Relaxed structures from a DFT study of these cases:
- pseudomorphic Zr on bare cubic TaN(100)
- Zr (P63/mmc)

They can include metastable forms and reference structures, such as a clean host or a free molecule. Learned potentials proposed many of the starting structures, and made any amorphous part.

Whole layers (N3Ta3Zr, net moment 0.3 μB), relaxed in r2SCAN+rVV10 with the first 2 atoms held:
7
Lattice="3.1022 0 0 0 3.1022 0 0 0 26.5" pbc="T T F"
Ta 0 0 2
N 1.551 1.551 2
Ta 1.17 1.17 4.093
N 2.71 2.71 4.392
N 1.178 1.178 6.361
Ta 2.747 2.747 6.633
Zr 1.147 1.147 8.718

Whole layers (N3Ta3Zr), relaxed in r2SCAN+rVV10 with the first 2 atoms held:
7
Lattice="3.1022 0 0 0 3.1022 0 0 0 26.5" pbc="T T F"
Ta 0 0 2
N 1.551 1.551 2
N 0 0.001 4.04
Ta 1.551 1.552 4.279
Ta 0.002 0.001 6.391
N 1.554 1.553 7.157
Zr 0.003 1.554 8.863

Whole layers (N3Ta3Zr, net moment 0.2 μB), relaxed in r2SCAN+rVV10 with the first 2 atoms held:
7
Lattice="3.1022 0 0 0 3.1022 0 0 0 26.5" pbc="T T F"
Ta 0 0 2
N 1.551 1.551 2
Ta 1.554 1.554 4.116
N 0.003 0.003 4.24
N 1.554 1.554 6.337
Ta 0.003 0.003 6.553
Zr 1.554 1.554 8.635

Whole layers (N3Ta3Zr, net moment 0.3 μB), relaxed in r2SCAN+rVV10 with the first 2 atoms held:
7
Lattice="3.1022 0 0 0 3.1022 0 0 0 26.5" pbc="T T F"
Ta 0 0 2
N 1.551 1.551 2
Ta 1.933 1.933 4.093
N 0.392 0.392 4.393
N 1.924 1.924 6.362
Ta 0.355 0.355 6.633
Zr 1.955 1.955 8.719

Whole layers (N3Ta3Zr, net moment 0.3 μB), relaxed in PBEsol with the first 2 atoms held:
7
Lattice="3.1022 0 0 0 3.1022 0 0 0 26.5" pbc="T T F"
Ta 0 0 2
N 1.551 1.551 2
Ta 1.553 1.553 4.13
N 0.002 0.002 4.192
N 1.556 1.556 6.33
Ta 0.003 0.003 6.462
Zr 1.556 1.556 8.563

Whole layers (N3Ta3Zr, net moment 0.1 μB), relaxed in rev-vdW-DF2 with the first 2 atoms held:
7
Lattice="3.1022 0 0 0 3.1022 0 0 0 26.5" pbc="T T F"
Ta 0 0 2
N 1.551 1.551 2
Ta 1.553 1.553 4.144
N 0.002 0.002 4.237
N 1.554 1.554 6.368
Ta 0.002 0.002 6.55
Zr 1.553 1.553 8.657

Whole layers (N3Ta3Zr, net moment 0.3 μB), relaxed in RPBE with the first 2 atoms held:
7
Lattice="3.1022 0 0 0 3.1022 0 0 0 26.5" pbc="T T F"
Ta 0 0 2
N 1.551 1.551 2
Ta 1.924 1.924 4.253
N 0.384 0.384 4.775
N 1.928 1.928 6.675
Ta 0.37 0.37 6.97
Zr 1.933 1.933 9.11

Whole layers (N3Ta3Zr2, net moment 0.5 μB), relaxed in r2SCAN+rVV10 with the first 2 atoms held:
8
Lattice="3.1022 0 0 0 3.1022 0 0 0 26.5" pbc="T T F"
Ta 0 0 2
N 1.551 1.551 2
Ta 1.56 1.56 4.129
N 0.009 0.009 4.255
N 1.561 1.561 6.337
Ta 0.009 0.009 6.565
Zr 1.562 1.562 8.746
Zr 0.011 0.011 10.999

Whole layers (N3Ta3Zr2, net moment 0.6 μB), relaxed in r2SCAN+rVV10 with the first 2 atoms held:
8
Lattice="3.1022 0 0 0 3.1022 0 0 0 26.5" pbc="T T F"
Ta 0 0 2
N 1.551 1.551 2
Ta 1.938 1.938 4.112
N 0.398 0.398 4.42
N 1.926 1.926 6.35
Ta 0.359 0.359 6.662
Zr 1.935 1.935 8.83
Zr 0.383 0.383 11.07

Whole layers (N3Ta3Zr2, net moment 0.4 μB), relaxed in PBEsol with the first 2 atoms held:
8
Lattice="3.1022 0 0 0 3.1022 0 0 0 26.5" pbc="T T F"
Ta 0 0 2
N 1.551 1.551 2
N 0 0 4.136
Ta 1.552 1.552 4.195
Ta 0.001 0.001 6.364
N 1.552 1.552 6.394
Zr 1.553 1.553 8.674
Zr 0.002 0.002 10.871

Whole layers (N3Ta3Zr2, net moment 0.3 μB), relaxed in rev-vdW-DF2 with the first 2 atoms held:
8
Lattice="3.1022 0 0 0 3.1022 0 0 0 26.5" pbc="T T F"
Ta 0 0 2
N 1.551 1.551 2
N 0.002 0.002 4.215
Ta 1.553 1.553 4.17
N 1.554 1.554 6.387
Ta 0.002 0.002 6.505
Zr 1.554 1.554 8.747
Zr 0.003 0.003 10.982

Whole layers (N3Ta3Zr2, net moment 0.6 μB), relaxed in RPBE with the first 2 atoms held:
8
Lattice="3.1022 0 0 0 3.1022 0 0 0 26.5" pbc="T T F"
Ta 0 0 2
N 1.551 1.551 2
Ta 1.928 1.928 4.261
N 0.39 0.39 4.756
N 1.93 1.93 6.619
Ta 0.369 0.369 6.953
Zr 1.934 1.934 9.191
Zr 0.383 0.383 11.468

Whole layers (N3Ta3Zr3, net moment 0.1 μB), relaxed in r2SCAN+rVV10 with the first 2 atoms held:
9
Lattice="3.1022 0 0 0 3.1022 0 0 0 26.5" pbc="T T F"
Ta 0 0 2
N 1.551 1.551 2
Ta 1.165 1.165 4.098
N 2.706 2.706 4.401
N 1.179 1.179 6.356
Ta 2.75 2.75 6.648
Zr 1.161 1.161 8.789
Zr 2.711 2.711 11.494
Zr 1.16 1.16 13.66

Whole layers (N3Ta3Zr3, net moment 0.3 μB), relaxed in r2SCAN+rVV10 with the first 2 atoms held:
9
Lattice="3.1022 0 0 0 3.1022 0 0 0 26.5" pbc="T T F"
Ta 0 0 2
N 1.551 1.551 2
Ta 1.546 1.546 4.12
N 3.096 3.096 4.238
N 1.544 1.544 6.337
Ta 3.096 3.096 6.56
Zr 1.544 1.544 8.7
Zr 3.093 3.093 11.398
Zr 1.542 1.542 13.567

Whole layers (N3Ta3Zr3, net moment 0.1 μB), relaxed in r2SCAN+rVV10 with the first 2 atoms held:
9
Lattice="3.1022 0 0 0 3.1022 0 0 0 26.5" pbc="T T F"
Ta 0 0 2
N 1.551 1.551 2
Ta 1.937 1.937 4.098
N 0.396 0.396 4.4
N 1.924 1.924 6.356
Ta 0.353 0.353 6.647
Zr 1.942 1.942 8.787
Zr 0.393 0.393 11.492
Zr 1.943 1.943 13.659

Whole layers (N3Ta3Zr3), relaxed in PBEsol with the first 2 atoms held:
9
Lattice="3.1022 0 0 0 3.1022 0 0 0 26.5" pbc="T T F"
Ta 0 0 2
N 1.551 1.551 2
Ta 1.553 1.553 4.143
N 0.002 0.002 4.171
N 1.554 1.554 6.343
Ta 0.003 0.003 6.434
Zr 1.554 1.554 8.617
Zr 0.003 0.003 11.157
Zr 1.554 1.554 13.275

Whole layers (N3Ta3Zr3), relaxed in rev-vdW-DF2 with the first 2 atoms held:
9
Lattice="3.1022 0 0 0 3.1022 0 0 0 26.5" pbc="T T F"
Ta 0 0 2
N 1.551 1.551 2
Ta 1.552 1.552 4.15
N 0.002 0.002 4.223
N 1.552 1.552 6.376
Ta 0.002 0.002 6.534
Zr 1.554 1.554 8.705
Zr 0.002 0.002 11.293
Zr 1.553 1.553 13.444

Whole layers (N3Ta3Zr3, net moment 0.1 μB), relaxed in RPBE with the first 2 atoms held:
9
Lattice="3.1022 0 0 0 3.1022 0 0 0 26.5" pbc="T T F"
Ta 0 0 2
N 1.551 1.551 2
Ta 1.551 1.551 4.156
N 0 0 4.279
N 1.551 1.551 6.429
Ta 0 0 6.65
Zr 1.551 1.551 8.827
Zr 0 0 11.561
Zr 1.551 1.551 13.757

Whole layers (N3Ta3Zr3), relaxed in RPBE with the first 2 atoms held:
9
Lattice="3.1022 0 0 0 3.1022 0 0 0 26.5" pbc="T T F"
Ta 0 0 2
N 1.551 1.551 2
Ta 1.934 1.934 4.254
N 0.396 0.396 4.762
N 1.937 1.937 6.654
Ta 0.377 0.377 6.964
Zr 1.942 1.942 9.153
Zr 0.392 0.392 11.912
Zr 1.943 1.943 14.1
